Calculated properties

At the G₀W₀@r²SCAN (with r²SCAN's spin-orbit coupling added) level, defect chalcopyrite zinc aluminum telluride shows a calculated least direct gap by G0W0 with spin-orbit coupling of 2.77 eV and a calculated excess of the least direct gap over the band gap by G0W0 with spin-orbit coupling of 0.09 eV.

At the G₀W₀@r²SCAN (with r²SCAN's spin-orbit coupling added) level, Ba2YBiO6 (R-3) shows a calculated least direct gap by G0W0 with spin-orbit coupling of 4.32 eV and a calculated excess of the least direct gap over the band gap by G0W0 with spin-orbit coupling of 0.00 eV.

According to G₀W₀@r²SCAN (with r²SCAN's spin-orbit coupling added), Li2PtO3 (lithium platinate) (C2/m) has a calculated least direct gap by G0W0 with spin-orbit coupling of 4.01 eV and a calculated excess of the least direct gap over the band gap by G0W0 with spin-orbit coupling of 0.04 eV.

At the G₀W₀@r²SCAN (with r²SCAN's spin-orbit coupling added) level, matlockite-type BaIF (P4/nmm) shows a calculated least direct gap by G0W0 with spin-orbit coupling of 6.02 eV and a calculated excess of the least direct gap over the band gap by G0W0 with spin-orbit coupling of 0.00 eV.

At the G₀W₀@r²SCAN (with r²SCAN's spin-orbit coupling added) level, BaHAt (P4/nmm) shows a calculated least direct gap by G0W0 with spin-orbit coupling of 3.83 eV and a calculated excess of the least direct gap over the band gap by G0W0 with spin-orbit coupling of 0.00 eV.

According to G₀W₀@r²SCAN (with r²SCAN's spin-orbit coupling added), BiTeI (bismuth tellurium iodide) (P3m1) has a calculated least direct gap by G0W0 with spin-orbit coupling of 0.75 eV and a calculated excess of the least direct gap over the band gap by G0W0 with spin-orbit coupling of 0.02 eV.